{"compound": "Ge (germanium)", "space_group": "#227", "system": "Au on Ge's site at the perfect screw dislocation, Burgers vector 1/2⟨110⟩, line along ⟨110⟩, core structure: glide set, reconstructed with a double period, one defect per 16.1 Å of line", "method": "r²SCAN", "d_min(Au–X) in bulk, X = any neighboring atom, charge state -1 [Å]": 2.45, "Löwdin partial charge of Au in the bulk for the -1 charge state [e]": 0.72}
{"compound": "AlSb (aluminum antimonide)", "space_group": "#216", "system": "Au on Al's site at the Sb core of the 30° Shockley partial, Burgers vector 1/6⟨112⟩, line along ⟨110⟩, glide plane (111), core structure: glide set, with its core atoms paired along the line, one defect per 17.5 Å of line", "method": "r²SCAN", "Au nearest-neighbour distance at the dislocation core (q = -1) [Å]": 2.70, "Löwdin charge on Au at the dislocation core in charge state -1 [e]": 0.53, "Hirshfeld magnetic moment of Au at the dislocation core in charge state -1 [μB]": 0.17, "distance r from the core center, most stable site, charge state -1 [Å]": 2.4, "excess Voronoi volume of its most stable site in the clean dislocation core, for charge state -1 [%]": 6.5}